First-principles data

Formula  Case  Method  Remark  Energy of mixing from SnGeSe2 and SnGeTe2 as such sheets [meV/atom]
ordered Sn<sub>0.5</sub>Ge<sub>0.5</sub>Te<sub>0.5</sub>Se<sub>0.5</sub>  free-standing 2D crystal  HSE06 hybrid DFT  doubtful: it includes the strain energy of another functional's geometry  13.13
ordered Sn<sub>0.5</sub>Ge<sub>0.5</sub>Te<sub>0.75</sub>Se<sub>0.25</sub>  free-standing 2D crystal  MACE-MPA-0 (machine-learned potential)  -  0.439